First-principles data

optB88-vdW//rev-vdW-DF2 predicts that the reaction Ni(tmeda)Cl* + Al(CH3)2Cl2* → Ni(tmeda)(CH3)Cl* + Al(CH3)Cl2* on Al-terminated Ni2Al3(10-11) (tmeda: tetramethylethylenediamine) (remark: the same calculation in rev-vdW-DF2 missed its lab check; the barrier may be far too high, as the path may not begin at the reactant's lowest pose; further bonds break past the saddle) has a barrier height from the separately adsorbed reactants of 1.68 eV.
HISS + transition-state theory with r²SCAN prefactors gives interstitial H in non-crystalline In-Ti oxide of metal ratio In:Ti = 5:1 (155-atom sample no. 1) (remark: a learned potential made the glass; the activation energy is too high, to judge by measurements on In-Ga-Zn oxides; the highest saddle's energy is only estimated) a log₁₀ Dq (cm² s⁻¹), q = +1, at 100 °C of -21.8, a log₁₀ Dq (cm² s⁻¹), q = +1, at 200 °C of -17.3, a log₁₀ Dq (cm² s⁻¹), q = +1, at 300 °C of -14.3 and a log₁₀ Dq (cm² s⁻¹), q = +1, at 400 °C of -12.2.
PBE0-D3(BJ)//ωB97X-D3(BJ) gives the precursor complex in the gas-phase ligand metathesis of VCl4 with AlH(CH3)2 giving VHCl3 and Al(CH3)2Cl (doublet) (remark: not checked against measurements) an enthalpy relative to the separated reactants at 298 K of -24.3 kJ mol⁻¹.
r²SCAN ΔSCF on r²SCAN+rVV10 geometries gives an S atom (bonded to H and C, and to Zn of the surface) of intact adsorbed EtSH on fluorinated wurtzite ZnO(10-10), with 11.9 F per nm² (coverage 0.75 per nm²) (remark: not checked against measurements; the surface is metastable, as it has a lower form; a bond of the surface opens) a shift in sulfur 2p3/2 binding energy from that of sulfur bonded to hydrogen and carbon in ethanethiol vapour of 1.68 eV, an initial-state part of the S 2p3/2 shift (relative to S bonded to H and C in gaseous EtSH) of 3.04 eV and a final-state (screening) part of the S 2p3/2 shift (relative to S bonded to H and C in gaseous EtSH) of -1.36 eV.
optB88-vdW//rev-vdW-DF2 gives MoOBr* → MoBr* + O* on the Si-terminated Mo5Si3(110) surface (remark: this method puts whole depositions too far uphill) a reaction energy E_rxn, non-interacting separate adsorbates of -0.11 eV.
DFT-r2SCAN gives vanadium replacing Zn in zinc-blende ZnS (net spin 2 μB at charge +1 and 3 μB at charge 0) (remark: such energies were too low in their lab check) a vertical emission energy for radiative capture of an electron by the defect in charge state +1 of 0.78 eV, a vertical photoionization energy for electron emission from charge state 0 of 1.64 eV, a vertical emission energy for radiative hole capture at charge state 0 of 1.06 eV and a Franck-Condon photoionization energy for hole release from charge +1 of 1.93 eV.
r²SCAN+rVV10 predicts that the band of the Si-O stretch of OH bonded to Hf and Si (one mode per cell) at the reacting site after the step Hf-O-H* + TiCl4 → Hf-O-TiCl3* + HCl (earlier: HfCl4 binds at O-H and loses Cl as HCl, then H2O replaces the grafted group's Cl with OH, releasing HCl (three times)) on hydroxylated (101) face of α-cristobalite SiO2 with 4.9 OH nm⁻² present as single silanols (1.6 nm² cell) (remark: such values missed their lab check in r2SCAN+rVV10; the product may have lower forms; less sure, as it couples to atoms that were held) has a harmonic wavenumber of 819 cm⁻¹ and a harmonic wavenumber after deuteration (H → D) of 792 cm⁻¹.
HSE06 ΔSCF on r²SCAN geometries gives a Ga atom (neighbours O at 1.84, 1.89, 1.92 and 2.01 Å; H at 1.71 Å; nearest metal Ga at 2.90 Å; 1.71 Å from the defect) at interstitial H (charge -1; as H on metal; nearest metals Ga at 1.7 Å, Ga at 2.0 Å, In at 3.1 Å, In at 3.1 Å and In at 3.3 Å) in amorphous InGaO_x (In/Ga = 1/1) (remark: not checked against measurements; a learned potential made the glass; usually not the lowest form at this charge; without the cell's charged background, about 0.2 eV higher per unit of positive charge) a Ga 2p core-level binding energy shift relative to the Ga average in the defect-free film of -0.31 eV.